Simulation summary

## NaSc₂SbO₆ (R3)
DFT-PBEsol results
static dielectric constant: 13.4

## Ba2MgUO6 (Fm-3m), +3% biaxial strain in the (111) plane, other dimensions held
DFT-r2SCAN results
static dielectric constant: 25.9

## CsTaCl6 (C2/m)
DFT-PBEsol results
static dielectric constant: 7.0

## PbCd4Se5 (I-4)
DFT-PBEsol results
static dielectric constant: 11.4

## H₈NC₃Cl (P2₁/c), -1.2% uniaxial deformation along [010]
DFT-r2SCAN results
static dielectric constant: 4.1

## ordered Sc₀.₅Ga₀.₂₅Al₀.₂₅N (I4̄)
DFT-PBEsol results
static dielectric constant: 11.7

## CdZnS2 (P-4m2), +0.8% biaxial strain in the (110) plane
DFT-PBEsol results
static dielectric constant: 9.7

## Sr3CaSe4 (Pm-3m), +3.38% shear strain between [110] and [001]
DFT-PBEsol results
static dielectric constant: 12.8

## RbLaSe₂ (R3̄m)
DFT-PBEsol results
static dielectric constant: 12.5

## NaH₆PO₆ (P2₁2₁2₁), under 5 GPa
DFT-PBEsol results
static dielectric constant: 7.0

## BaLa₂SnO₆ (R3̄)
SG4 results
static dielectric constant: 18.9

## InAl3N4 (Pm), +3% biaxial strain in the (001) plane, other dimensions held
DFT-PBEsol results
static dielectric constant: 10.4